Simulation summary

We ran DFT (r2SCAN) on MgVO2 in I41/amd and found that its bulk modulus is 181 GPa.
We ran r2SCAN+U+rVV10 on MoF<sub>5</sub> in C2/m and found that its bulk modulus is 33 GPa.
When In<sub>5</sub>Sb<sub>6</sub> in P-3m1 is calculated with r2SCAN+rVV10, the bulk modulus is 44 GPa.
When Ra<sub>2</sub>BiAlO<sub>6</sub> in Fm-3m is calculated with DFT (r2SCAN), the bulk modulus is 138 GPa.
When V<sub>6</sub>SnSb in Pm-3 is calculated with DFT (r2SCAN), the bulk modulus is 181 GPa.
We ran DFT (r2SCAN) on O3-type NaCrS<sub>2</sub> and found that its bulk modulus is 66 GPa.
When HfTe in I4<sub>1</sub>md is calculated with DFT (r2SCAN), the bulk modulus is 110 GPa.
When Ni<sub>6</sub>ZnSn in P-6m2 is calculated with DFT (r2SCAN), the bulk modulus is 184 GPa.
We ran r2SCAN+U on Y<sub>2</sub>Cu<sub>2</sub>O<sub>5</sub> in I4<sub>1</sub>/amd and found that its bulk modulus is 145 GPa.
When BaSrAuN in Cmcm is calculated with r2SCAN+rVV10, the bulk modulus is 49 GPa.
When NiCo<sub>3</sub>F<sub>12</sub> in C2/c is calculated with r2SCAN+U, the bulk modulus is 39 GPa.
We ran r2SCAN+U on Fe2W2O9 in C2/c and found that its bulk modulus is 76 GPa.
When BaMo<sub>2</sub>O<sub>2</sub>(P<sub>2</sub>O<sub>7</sub>)<sub>2</sub> in P2<sub>1</sub>/c is calculated with r2SCAN+U, the bulk modulus is 69 GPa.
We ran r2SCAN+U on KMo<sub>3</sub>O<sub>8</sub> in C2/c and found that its bulk modulus is 34 GPa.
When Fe<sub>4</sub>Rh<sub>3</sub>Ir<sub>9</sub> in Pm-3m is calculated with DFT (r2SCAN), the bulk modulus is 289 GPa.
When Ir<sub>2</sub>FeGa in P4<sub>2</sub>/mmc is calculated with DFT (r2SCAN), the bulk modulus is 254 GPa.